Q: What does r2SCAN give for a Zn atom (neighbours O at 1.91, 1.93 and 1.95 Å; nearest metal In at 2.92 Å; 2.03 Å from the defect) at an O vacancy (charge +1; the missing O was bonded to 1 In and 3 Zn; nearest metals Zn at 2.0 Å, In at 2.1 Å, Zn at 2.2 Å, Zn at 2.5 Å and Zn at 3.4 Å) in amorphous InGaZnO4 (remark: not checked against measurements; a learned potential made the glass; it may ionize in a larger cell; the isotropic part lacks core polarization; this form is never the stable one in HSE06)?
A: The isotropic HFCC of ⁶⁷Zn is 49.2 MHz, the ⁶⁷Zn hyperfine principal value (smallest in magnitude) is 46.1 MHz, the ⁶⁷Zn hyperfine principal value (intermediate in magnitude) is 48.0 MHz and the largest-magnitude ⁶⁷Zn A-tensor principal component is 53.4 MHz.

Task: estimate the HSE06 on r2SCAN geometries result for a Zn atom (neighbours O at 1.95, 2.04, 2.10 and 2.28 Å; nearest metal Zn at 2.78 Å; 1.68 Å from the defect) at an O vacancy (charge +1; the missing O was bonded to 1 Ga and 3 Zn; nearest metals Zn at 1.7 Å, Zn at 1.7 Å, Zn at 2.5 Å, Ga at 2.8 Å and Zn at 3.1 Å) in amorphous In-Ga-Zn oxide (In:Ga:Zn = 1:3:6) (remark: not checked against measurements; a learned potential made the glass; the isotropic part lacks core polarization; this form is never the stable one in HSE06).
Answer: isotropic HFCC of ⁶⁷Zn 221 MHz, ⁶⁷Zn hyperfine principal value (smallest in magnitude) 211 MHz, ⁶⁷Zn hyperfine principal value (intermediate in magnitude) 214 MHz and largest-magnitude ⁶⁷Zn A-tensor principal component 237 MHz